1. Sn$_8$AuNi$_7$ in P-3m1: revTPSS (remark: doubtful: it includes the strain energy of another functional's geometry) ΔH$_f$ -0.28 eV/atom
2. AlGa$_6$Mg in P4/mmm, at 2.5 GPa: PET-OMat-S (machine-learned potential) volume per atom 17.7 Å³ per atom
3. Y5ScNi2Zn4 in C2/m, +1% biaxial strain in the (001) plane: HSE06 DOS within ~0.4 eV of E$_F$ 0.529 states/eV per atom, energy relative to the unstrained structure 1.595 meV/atom, mean in-plane normal stress in the tension-positive convention 1.285 GPa
4. C$_4$H$_5$N$_3$O$_2$ in P1, at 3 GPa: r²SCAN+D3(BJ) largest N–ligand distance in the first coordination shell 1.451 Å, relative volume variation -12.36 %
5. MoS$_3$ in Pnma, +1.2% biaxial strain in the (001) plane: r²SCAN+rVV10 volume per atom 24.8 Å³ per atom
6. SrCaIn2Al2Te8 in P422: PET-MAD-S 1.6 (machine-learned potential) volume per atom 34.6 Å³ per atom
7. Zn$_2$CaCs$_2$S$_4$ in C2/m: evGW0@PBEsol calculated smallest valence-to-conduction band gap at the same k-point 4.036 eV
8. C$_6$H$_4$Br$_2$S in P2$_1$/c, at 1 GPa: HSE06+D3 largest C–ligand distance in the first coordination shell 1.436 Å, relative volume variation -8.900 %
9. Ir$_3$Fe in Pm-3m, +0.8% uniaxial strain along [001]: BEEF-vdW magnetic moment 0.00 μB per atom
10. USbBi in P4/nmm: PBEsol magnetic moment 0.00 μB per atom
11. NbYSe$_4$ in I4$_1$/a, at 2 GPa: SevenNet-l3i5 (machine-learned potential) volume per atom 24.4 Å³ per atom
12. fergusonite LuNbO4 in C2/c, +2% uniaxial strain along [010]: HSE06 volume per atom 12.0 Å³ per atom
13. Ni$_3$Co$_2$ in C2/m: EAM (force field) volume per atom 11.0 Å³ per atom
14. WSr$_3$O$_6$ in C2/m: MVS orientationally averaged effective hole mass (harmonic average) 2.569 m0
15. Pd$_{12}$MnHf$_3$ in P4/mmm, +4.5% shear strain between [001] and [110]: HSE06 magnetic moment 0.30 μB per atom
16. PbCuSr in P6$_3$/mmc: WC calculated band-gap energy 0.00 eV
17. PbGe$_4$SiN$_8$ in I-4, -0.8% uniaxial strain along [001]: HSE06 volume per atom 11.7 Å³ per atom
18. CoFeNd$_2$O$_6$ in P4/mmm: PBEsol unit-cell parameter a 3.767 Å, c 7.444 Å, D$_{calc}$ 7.850 g/cm^3, average distance from each atom to its closest neighbor 2.017 Å
19. PbCaLi$_2$Cl$_6$ in R3, +1.5% uniaxial strain along [0001]: r2SCAN volume per atom 24.1 Å³ per atom
20. Ir$_3$Pd$_3$Ta$_2$Mg$_4$ in P4/mmm: PBEsol B$_0$ 146 GPa
21. RhCo in P4/nmm: LDA B$_0$ 279 GPa
22. Bi$_8$PtZnRh$_2$ in I4/mmm: r2SCAN volume per atom 26.1 Å³ per atom
23. CrTi$_7$ in I4/mmm: MACE-MPA-0 (machine-learned potential) C$_{11}$ 129.9 GPa, C$_{12}$ 94.77 GPa, C$_{13}$ 89.80 GPa, C$_{33}$ 117.0 GPa, C$_{44}$ -15.88 GPa
24. GaAl7P2As6 in Pm: PBEsol (remark: doubtful) CBM effective mass 0.32 m0
25. ZrZnO$_3$ in I4/mcm: HSE06 ΔH$_f$ -2.35 eV/atom
26. Lu$_4$CGa$_2$ in I4/mmm: AM05 DOS within ~0.2 eV of E$_F$ 0.279 states/eV per atom
27. Zr$_3$CaSrO$_8$ in Cm: MACE-MPA-0 (machine-learned potential) (remark: without LO-TO splitting) top zone-centre optical mode 599 cm⁻¹
28. Pb$_5$Zn$_3$Se$_4$Te$_4$ in Cm: AM05 CBM effective mass 0.53 m0
29. Hf$_2$CN$_4$ in P-3m1, +3% biaxial strain in the (0001) plane: r²SCAN0 calculated band-gap energy 4.41 eV
30. Ga$_2$YSb in P4/mmm: TM (remark: doubtful) ⟨v$_F$⟩ 6.971 10⁵ m/s
31. ordered SrPt$_2$Sn$_{0.5}$Ge$_{0.5}$Si in P-4m2, at 4 GPa: r2SCAN volume per atom 19.1 Å³ per atom
32. GaPtNiRu in F-43m, on the lattice of RuNiPtAl: optB88-vdW+SOC magnetic moment 0.00 μB per atom